Calculated properties

LaMnAlO₄ (space group I4mm) was studied in r2SCAN+U, where its formation energy equals -3.04 eV per atom. Within r2SCAN+rVV10, MgHg₃O₄ (space group Pmc2₁) is found to have a theoretical density of 9.74 g/cc, an energy relative to competing phases of 52 meV/atom and an energy of cohesion of 2.97 eV per atom. LiCdCo₂Mn₄S₈ (112) (space group P-42m) was studied in r²SCAN, where its surface energy σ equals 0.66 J/m^2. Mn₇C (space group C2/m) was studied in r²SCAN, where its average volume per atom equals 12.9 Å3/atom. Within r2SCAN+U+rVV10, GeW₂O₇ (space group P-1) is found to have a formation energy of -2.03 eV per atom. InBS3 (space group P-1) was studied in r2SCAN+rVV10, where its formation energy equals -0.61 eV per atom. LaNi6Cr7O18 (space group R-3) was studied in HSE, where its E (HSE06) equals 251 GPa, its HSE06 shear modulus G equals 98 GPa and its bulk modulus of elasticity equals 187 GPa. Within r²SCAN, Cr₅Si₃ (113) (space group F222) is found to have a surface energy σ of 1.83 J/m^2. The (11-23) surface of Sc2MnCo3 (space group P63/mmc) was studied in r2SCAN+rVV10, where its surface energy σ equals 2.33 J/m^2. Within r²SCAN, Ca2Y2O5 (space group C2/m) is found to have an average volume per atom of 15.2 Å3/atom. SrMn₃O₄ (space group Cm) was studied in r2SCAN+U, where its formation energy equals -2.20 eV per atom. AgNiF₃ (space group Pnma) was studied in r2SCAN+U, where its magnetization M equals 0.00 μB/atom. YScVFe₃ (space group P6₃mc) was studied in r²SCAN, where its largest atom-resolved magnetic moment equals 2.54 μ_B, its spontaneous magnetization equals 0.30 T and its Fermi-level spin polarization magnitude equals 25 %. Na8ZnMn2O3F8 (space group P3m1) was studied in r2SCAN+U, where its bulk elastic modulus equals 65 GPa. MnPtSi2 (space group P21/m) was studied in GGA-PBEsol, where its formation energy equals -0.56 eV per atom. Within r2SCAN+rVV10, BeGeSb₂ (116) (space group I-42d) is found to have a surface energy σ of 0.87 J/m^2. Zn₃Fe₂SiS₈ (space group Aem2) was studied in r²SCAN, where its theoretical density equals 3.40 g/cc, its energy relative to competing phases equals 42 meV/atom and its energy of cohesion equals 3.74 eV per atom. Mg₂MnWN₄ (space group P2₁/m) was studied in r²SCAN, where its magnetization M equals 0.00 μB/atom. pyrophanite (MnTiO₃) (space group R-3) was studied in r2SCAN+U, where its largest atom-resolved magnetic moment equals 4.16 μ_B, its spontaneous magnetization equals 0.00 T and its energetic preference for ferromagnetism over the lowest-lying alternative ordering equals -29 meV per magnetic atom. Experimentally, MnTiO3 (R-3) has an ordered moment of 4.55 μB (trigonal, for Mn, 4.2 K). Within r2SCAN+U, Cu₂SnO₄ (space group I4₁/amd) is found to have a theoretical density of 6.23 g/cc and an energy relative to competing phases of 144 meV/atom. TlRuO₃ (space group R-3) (transition: Néel) was studied in r2SCAN fit to orders, where its mean-field Néel temperature T_N from energy mapping equals 1070 K and its Weiss temperature θ from a fit to spin-configuration energies equals -1129 K. Within r²SCAN, Mn₂CuGa (100) (space group I4/mmm) is found to have a surface energy σ of 1.54 J/m^2. NaCo2N2 (space group P-3m1) was studied in r²SCAN, where its formation energy equals 0.02 eV per atom. Within r²SCAN, V₂Mn₂Fe₂GeSi₄ (space group Ibam) is found to have a bulk elastic modulus of 149 GPa.